gaseous Rh(MeCp)(C2H4), name: (ethylene)(methylcyclopentadienyl)rhodium by G0W0@ωB97X-D3(BJ)//ωB97X-D3(BJ) (remark: not checked against measurements) → vertical ionization energy from occupied level 7 (counted from the HOMO, degenerate levels as one) 10.3 eV, vertical ionization energy from occupied level 8 (counted from the HOMO, degenerate levels as one) 12.3 eV, vertical ionization energy from occupied level 9 (counted from the HOMO, degenerate levels as one) 12.6 eV, vertical ionization energy from occupied level 10 (counted from the HOMO, degenerate levels as one) 13.0 eV, vertical ionization energy from occupied level 11 (counted from the HOMO, degenerate levels as one) 13.0 eV, vertical ionization energy from occupied level 12 (counted from the HOMO, degenerate levels as one) 13.5 eV
gaseous Zr(OMe)4(NCMe), name: (acetonitrile)tetramethoxozirconium by G0W0@ωB97X-D3(BJ)//ωB97X-D3(BJ) (remark: not checked against measurements) → vertical ionization energy from occupied level 7 (counted from the HOMO, degenerate levels as one) 14.3 eV, vertical ionization energy from occupied level 8 (counted from the HOMO, degenerate levels as one) 14.5 eV, vertical ionization energy from occupied level 9 (counted from the HOMO, degenerate levels as one) 14.6 eV, vertical ionization energy from occupied level 10 (counted from the HOMO, degenerate levels as one) 14.8 eV, vertical ionization energy from occupied level 11 (counted from the HOMO, degenerate levels as one) 14.8 eV, vertical ionization energy from occupied level 12 (counted from the HOMO, degenerate levels as one) 15.5 eV